Computed values

r²SCAN gives PaNS (P4/nmm, tetragonal) an average volume per atom of 16.4 A^3/atom.
r2SCAN+U gives La2CoAlO6 (R-3, rhombohedral) a density of 6.99 g/cm³ and a decomposition energy ΔE_d (compound minus competing phases) of -1 meV atom⁻¹.
r²SCAN predicts that Zr3ON3I (Cmcm) has an E_form of -2.06 eV per atom.
r²SCAN gives NaDyTi2O6 (Imm2, orthorhombic) an average volume per atom of 11.0 A^3/atom.
r2SCAN+rVV10 predicts that MgMn2Ga2Ge (P4/nmm, tetragonal) has a density of 5.84 g/cm³, an atomization energy per atom of 3.36 eV per atom and a DOS at E_F of 0.329 per eV per atom.
HSE06 predicts that K2BaAs2 (I4/mmm, tetragonal) has an E_form of -0.60 eV per atom.
r²SCAN predicts that NaScSi2O6 (Pbcn, orthorhombic) has a clamped-ion permittivity ε_∞ computed with the r2SCAN functional of 2.96.
HSE06 predicts that Na2MnTe2 (Ibam, orthorhombic) has a magnetization M of 0.00 Bohr magnetons per atom.
r²SCAN predicts that Ba3As6P8 (C2/m, monoclinic) has an E_form of -0.56 eV per atom.
r2SCAN+U gives CrVO3(PO4) (P1) a computed band gap of 0.20 eV.
r²SCAN predicts that Ba2BeSi2O7 (P-421m, tetragonal) has a magnetization M of 0.00 Bohr magnetons per atom.
In experiments on LiB3O5 (Pna21), the optical gap is 8.0 eV (single crystal, absorption edge at 155 nm). r²SCAN gives LiB3O5 (P21) a computed lowest direct bandgap of 8.89 eV.
PBEsol gives NpPt15Al4 (P4/mmm, tetragonal) an average volume per atom of 15.1 A^3/atom.
r2SCAN+U predicts that La2CoTcO6 (P21/c, monoclinic) has an average volume per atom of 12.7 A^3/atom.
HSE06 gives Si2(CN2)N2 (Aea2) a computed band gap of 5.79 eV.
r²SCAN predicts that KLiMgTe2 (I-4m2) has a density of 3.47 g/cm³, a decomposition energy ΔE_d (compound minus competing phases) of -17 meV atom⁻¹ and an atomization energy per atom of 2.95 eV per atom.